Computed values

AuSnSb2 in Cmmm, under an applied pressure of 2 GPa
functional: HSE
remark: without LO-TO splitting
highest Γ-point phonon frequency: 142 cm-1

TiMo3S2Se6 in P3m1
functional: rVV10
remark: without LO-TO splitting
highest Γ-point phonon frequency: 400 cm-1